DFT results

## monoclinic Ti<sub>2</sub>HgBr<sub>4</sub> [C2/m, #12]
TM results
remark: doubtful: the gap is so narrow that the bands may be inverted
harmonic mean of the directional hole effective masses: 1.239 m_0

## orthorhombic BaGa<sub>2</sub>B<sub>2</sub>O<sub>7</sub> [Cmcm, #63]
DFT (PBEsol) results
remark: doubtful
harmonic mean of the directional hole effective masses: 2.094 m_0

## monoclinic GeClBr [C2/m, #12], at 2 GPa
GLLB-SC results
remark: doubtful
harmonic mean of the directional hole effective masses: 1.519 m_0

## cassiterite (SnO<sub>2</sub>), -1.5% biaxial strain in the (100) plane
DFT (r2SCAN) results
harmonic mean of the directional hole effective masses: 1.509 m_0
strain energy E<sub>s</sub>: 5.232 meV/atom
mean in-plane stress σ<sub>∥</sub> (positive = tensile): -4.297 GPa

## B7NAs6 [I-4m2]
DFT (PBEsol) results
remark: doubtful: the gap is so narrow that the bands may be inverted
harmonic mean of the directional hole effective masses: 0.266 m_0

## Cs3SbO4 [Imm2]
DFT (r2SCAN) results
remark: doubtful
harmonic mean of the directional hole effective masses: 4.230 m_0

## C4H4Cl2HgN2 [C2/c]
DFT (LDA) results
harmonic mean of the directional hole effective masses: 1.370 m_0

## BaLa2Nb2O9 [I4/mmm], -1% uniaxial strain along [100]
DFT (PBEsol) results
harmonic mean of the directional hole effective masses: 1.673 m_0
strain energy E<sub>s</sub>: 1.225 meV/atom
tension-positive uniaxial stress: -2.732 GPa